formula  symmetry  functional  result
Sc6CrRu5  Cmmm  r²SCAN  second-order elastic constant C44 46.1 GPa; second-order elastic constant C55 45.6 GPa; second-order elastic constant C66 80.3 GPa
C₁₂H₆F₂N₂O₄Zn  Fdd2, orthorhombic  r2SCAN+rVV10  number of electrons in occupied 3d states per Zn atom 10; barycentre of the filled part of the Zn 3d band referenced to the valence band edge Ev -4.19 eV; number of electrons in occupied 2p states per C atom 2.5; barycentre of the filled part of the C 2p band referenced to the valence band edge Ev -5.41 eV; number of electrons in occupied 2p states per O atom 4.7; barycentre of the filled part of the O 2p band referenced to the valence band edge Ev -2.79 eV